Calculated properties

Crystal  Space group  Case  Theory  Remark  Result
HfC  No. 225  Co diffusion by exchange with a vacancy, replacing hafnium, with a hafnium-site vacancy as its partner  RPBE on r2SCAN geometries  -  magnetic moment of Co (at the transition state) 0.89 μB
bond cleavage in H₂O₂* to yield OOH* and H* on Rh(111) with an acetylacetonate adlayer of 1.9 ligands nm⁻²  -  1.57 nm² cell, acac: acetylacetonate  rev-vdW-DF2  this method missed its lab check on clean surfaces' barriers; only an estimate, as no saddle converged; a reactant or product has no intact minimum; the clean surface's value is doubtful; the clean surface's cell may differ in width; further bonds break past the saddle  energy of the transition state less that on the clean surface, both relative to the gas -0.10 eV
Ca-doped wurtzite ZnS with Ca on 25% of cation sites  -  stress-free, Zn₃₆Ca₁₂S₄₈ SQS supercell, one configuration  HSE06  not checked against measurements  electromechanical coupling kt² 11.0 %
WSi₂  No. 139  Cd impurity, Δμi ≤ 0 and vacancy E_f ≥ 0 as the only bounds on the rich limits, no limits from other compounds  r²SCAN  not checked against measurements; may not be converged with the cell's size; a lower, disordered structure isn't counted; this route is in doubt  equilibrium activation energy of diffusion as an interstitial, from its most stable site (W-rich) 7.21 eV; equilibrium activation energy of diffusion as an interstitial, from its most stable site (Si-rich) 6.74 eV
gaseous V(NtBu)Cl3  -  name: (tert-butylimido)trichlorovanadium  G0W0@ωB97X-D3(BJ)//ωB97X-D3(BJ)  not checked against measurements  binding energy of occupied level 7 (counted from the highest, with levels of like energy grouped) 13.2 eV; binding energy of occupied level 8 (counted from the highest, with levels of like energy grouped) 13.3 eV; binding energy of occupied level 9 (counted from the highest, with levels of like energy grouped) 13.5 eV; binding energy of occupied level 10 (counted from the highest, with levels of like energy grouped) 13.9 eV; binding energy of occupied level 11 (counted from the highest, with levels of like energy grouped) 14.7 eV; binding energy of occupied level 12 (counted from the highest, with levels of like energy grouped) 16.0 eV
gas-phase protolysis Ru(CH3)Cp(CO)2 + HCOOH → Ru(HCOO)(CH3)(CO)2 + CpH  -  -  PW6B95-D3(BJ)//ωB97X-D3(BJ) (ωB97X-V for some structures)  the same calculation in ωB97M-V missed its lab check on activation energies; part of the path wasn't followed, so the barrier may be higher  activation enthalpy at 298 K (from separated reactants, singlet path) 143.1 kJ/mol
the aqueous reaction H2O + Si(OH)3(SiH2PH2) → Si(OH)4 + SiH3(PH2)  -  undissociated molecules at 1 mol/L in pure water, no explicit solvent  LC-ωPBE-D3(BJ)/SMD//B3LYP-D4  checked against only a few measurements  Gibbs energy of reaction at 25 °C -112.9 kJ/mol
WCl5 adsorbed on bare Ta(110)  -  coverage 0.81 per nm², intact  r2SCAN+rVV10  at best metastable, as a reacted form is lower in r2SCAN+rVV10  net Bader charge on the adsorbate -2.66 e; work function change on adsorption 0.15 eV; magnitude of the adsorbate's Hirshfeld spin moment 0.00 μB
amorphous HfO2 with 6.7 OH per nm², then modified (added HCl: 0.8 per nm²)  -  recoil ejection of HfCl from the surface, surface-normal impulse toward the vacuum on all of HfCl, linked to the slab by 6 Hf–O bonds, its Hf located 3.26 Å below the uppermost atom, 1.19 nm² cell at 0 K  r2SCAN molecular dynamics  not checked against measurements; a learned potential made the glass  outward kinetic energy left to the HfClO(OH) once it has escaped (estimated after a recoil of 21.38 eV) 3.52 eV; outward kinetic energy left to the HfClO(OH) once it has escaped (estimated after a recoil of 29.76 eV) 9.39 eV
α-cristobalite SiO₂(101) with a single-silanol surface concentration of 4.9 × 10¹⁴ cm⁻²  -  reaction O-Si(OMe)3* + H2O → O-Si(OH)(OMe)2* + MeOH (co-reactant's ligand exchange; following O-H* + Si(OMe)4 → O-Si(OMe)3* + MeOH; the grafted Si is bonded to one O of the surface), cell area 1.63 nm²  r2SCAN+rVV10  -  length of the new Si-O bond in the product 1.63 Å; length of the new H-O bond in the product 0.97 Å
LaCl₃ (10-10) surface  -  reaction La(OiPr)3* → La vacancy + La(OiPr)3(g) at a top La atom (originally bonded to 8 Cl), 1.96 nm² supercell  HSE06-D3(BJ)//r2SCAN+rVV10  not checked against measurements  desorption energy of the etch product 5.23 eV
amorphous Si₂N₂O with surface densities of 1.7 NH₂, 3.4 OH and 3.4 NH per nm²  -  surface Si atom (bonded to O and N, and to 2 O of the adsorbate; 1.6 Å below the adsorbate-free surface's top heavy atom) beside reacted RuO4 (turned into H2NO4Ru (with NH2 from the slab, on Si)), adsorbate coverage of 0.85 per nm²  r2SCAN ΔSCF on r2SCAN+rVV10 geometries  its lab check passed, but had no case like this; one small patch, and a learned potential made the glass; the surface is metastable, as it has a lower form; other products may be lower  initial-state part of the Si 2p3/2 shift (relative to the substrate's own line) 0.26 eV
fluorinated (-111)-oriented slab of monoclinic ZrO₂ with 18.0 × 10¹⁴ fluorine atoms per cm²  -  ligand transfer F* + TiCl4 → Cl* + TiFCl3, which hands Cl to a top Zr atom (originally bonded to 5 F and 3 O; already with 1 Cl in place of as many F), 1.33 nm² supercell  HSE06-D3(BJ)//r2SCAN+rVV10  not checked against measurements; the ligand ends on another atom; the starting surface has a lower form; the surface is metastable, as it has a lower form  reaction energy (from the most strongly bound state found to the separated products) 1.30 eV
TiSi₂  No. 70  C54-type, lattice parameters ordered b < a < c, equal triaxial tension  r²SCAN  -  lowest phonon frequency (over a small supercell's wavevectors without the translations, negative if imaginary, at 6% mean linear strain) 3.40 THz; lowest phonon frequency (over a small supercell's wavevectors without the translations, negative if imaginary, at 8% mean linear strain) 2.17 THz
Ti₂CN  No. 141  Ni diffusion by exchange with a vacancy, ordered alloy, substitutional on the Ti site, paired with a Ti vacancy  RPBE on r2SCAN geometries  not checked against measurements  solute-vacancy binding energy (positive if they attract) 0.12 eV
amorphous-phase As₂Se₃  -  reaction Se-Se + H2O → Se-OH + H-Se of one molecule with one Se-Se bond, at one 2.46 Å bond picked for a low transition state, with the attacked Se bonded to 1 As and 1 Se, and the leaving Se to 1 As and 1 Se at an angle of 80° to the bond  r2SCAN+rVV10  not checked against measurements; a learned potential made the glass  energy of the molecule beside the bond before it reacts (relative to the free gas and the empty glass) -0.23 eV
hexagonal 4H-SiC(11-20), initially bare, with H adsorbed at 7.5 per nm²  -  1.07 nm² supercell  RPBE//r2SCAN+rVV10  r2SCAN+rVV10 missed its lab check on level shifts  shift of the vacuum level from the unmodified surface (against the potential deep in the slab) -0.52 eV
amorphous Ga-Zn mixed oxide with a molar Ga-to-Zn ratio of 1:5  -  H atom (neighbours Zn at 1.69 Å (which has 3 O), Zn at 1.74 Å (3 O); nearest O at 2.42 and 2.66 Å) at an O vacancy holding one H (charge -1; as H on metal; the missing O was bonded to 1 Ga and 3 Zn; nearest metals Ga at 1.6 Å, Zn at 1.7 Å, Zn at 2.1 Å, Zn at 2.2 Å and Zn at 3.0 Å)  LAK on r2SCAN geometries  such values missed their lab check, which had only other elements; a learned potential made the glass; it may ionize in a larger cell; metals trap two of the electrons, and in HSE06 such forms are almost never as stable as charge +1  quadrupole coupling C_Q of ²H 0.052 MHz; field-gradient asymmetry η 0.23
amorphous In-Zn mixed oxide with a molar In-to-Zn ratio of 1:1  -  In atom (neighbours O at 2.12, 2.15, 2.15, 2.17 and 2.19 Å; nearest metal Zn at 3.26 Å), defect-free, melt-quenched sample 7  LAK ΔSCF on r2SCAN geometries  not checked against measurements; a learned potential made the glass  core-level In 3d binding-energy shift (relative to its element's mean in the defect-free film) -0.15 eV
the reaction CH3N(C)CH2CHCH2* → CH3N(C)CH2CCH2* + H* on Ni(111)  -  -  optB88-vdW//rev-vdW-DF2  the same calculation in rev-vdW-DF2 missed its lab check  activation barrier from the adsorbed reactant 0.79 eV
Si→Cl substitution at the coincident-site-lattice interface of C54 TiSi₂(001) and body-centered cubic Ta(110)  -  one impurity atom per 1.18 nm², supercell of 6:15 surface unit cells, 10.7° in-plane rotation, 1.6% and 0.2% strain applied to tantalum, indexed with a < b < c  r²SCAN  not checked against measurements; an idealized interface, with no sites tried inside the Ta; the conductor would break within itself first  free-surface segregation energy from a substitutional site in bulk TiSi2 (negative if bound) (solute on the Ta fracture surface) -4.37 eV
wurtzite AlN  No. 186  Li–Y complex (LiAl–YAl), charge -1, spin 1/2, about Cs symmetry, nucleus: N with 4 Al at 1.89 to 1.91 Å, 2.95 Å from the atom with the most spin, mean of 2 alike  r2SCAN on HSE06 geometries  -  quadrupole coupling eQVzz/h of ¹⁴N -0.16 MHz; net spin on the atom (in its Voronoi cell) 0.031 electrons
pristine (110) face of NiAl  -  ordered monolayer of the phosphonic acid C18H39O3P (R-PO(OH)2 → RPO3* + H2, R = octadecyl), Γ = 4.33 molecules nm⁻², 1/cell  r2SCAN+rVV10 on rev-vdW-DF2 geometries  this kind of calculation missed its lab check; such changes were mostly too negative  change in work function on coating -2.17 eV
zinc-blende InP  F-43m  Ge on P's site, charge 0, spin 1/2, about C1 symmetry, nucleus: P with 4 In at 2.56 to 2.58 Å, 4.19 Å from the atom with the most spin  HSE06  sensitive to the k-mesh; the isotropic part lacks core polarization  principal ³¹P hyperfine value (smallest in size) 6.50 MHz; principal ³¹P hyperfine value (middle in size) 8.50 MHz; principal ³¹P hyperfine value (largest in size) 90.0 MHz